Calculated properties

* ZnN2H4Se in P2_1, no. 4: r2SCAN meta-GGA volume per atom 11.3 Å³ per atom
* Sn2PO4Cl in Ama2, no. 40, (001) in-plane biaxial strain of +1.6%, no out-of-plane cell relaxation: DFT (PBEsol) average nearest-neighbour interatomic distance 1.889 Å, minimum distance from O to its nearest neighbors 1.539 Å, maximum first-shell bond length around oxygen 1.570 Å
* KLiMnO2 in C2/m, no. 12: PBE+U total magnetic moment per atom 0.00 μB/atom
* InBN2 in P3m1, no. 156: vdW-DF-C09 elastic tensor component C11 125.1 GPa, elastic tensor component C12 235.4 GPa, elastic tensor component C13 102.7 GPa, elastic tensor component C33 530.6 GPa, elastic tensor component C44 53.42 GPa